1. monoclinic ZrO2 (space group P21/c), Tc on Zr's site, charge 0, spin 3/2, about C1 symmetry, nucleus: Zr with 7 O at 2.05 to 2.26 Å, 3.19 Å from the atom with the most spin: r2SCAN on HSE06 geometries (remark: hardly checked against measurements for such a metal; the isotropic part is numerically unsure by about 3 MHz; the isotropic part lacks core polarization; in a test radical the isotropic part was over 25% off the all-electron value) isotropic component of the ⁹¹Zr hyperfine tensor -6.08 MHz